{"compound": "Mg₂SnSiP₄", "space_group": "I4̄, No. 82", "system": "v_P× defect, P-rich", "method": "r2SCAN meta-GGA", "formation energy [eV]": 2.6}
{"compound": "tin(IV) sulfite", "space_group": "P2₁/c, No. 14", "system": "Snᵢ defect", "method": "HSE06 hybrid DFT", "remark": "further charges may be stable", "transition level above valence band (+4/+3) [eV]": 0.17, "transition level below conduction band (+4/+3) [eV]": 4.21, "transition level above valence band (+3/+2) [eV]": 0.23, "transition level below conduction band (+3/+2) [eV]": 4.14, "transition level above valence band (+2/0) [eV]": 2.11, "transition level below conduction band (+2/0) [eV]": 2.26}